DFT results

crystal & space group & case & functional & lowest optical phonon frequency at Γ (imaginary shown as negative) [cm^-1] \\
\hline
CdZn2S2Se & C222 & +1.5% biaxial strain in the (001) plane & HSE & 35.93 \\